Simulation summary

bixbyite In2O3 (Ia-3), Sb on In's site, charge +2, on the In site with 6 O at 2.18 Å, atom: In with 6 O at 2.10 to 2.33 Å, 3.4 Å from the defect by r²SCAN => ground-state Bader charge of In 1.93 e, shift in the QTAIM atomic charge of In from its value in the defect-free crystal 0.00 e